Computed values

## zincblende GaAs, Va_As–Va_Ga complex, charge -2, atom: As with 3 Ga at 2.41 to 2.42 Å, 2.2 Å from the defect
r2SCAN meta-GGA results
ground-state Bader charge of As: -0.54 e
Δq_Bader(As) relative to the pristine bulk: 0.13 e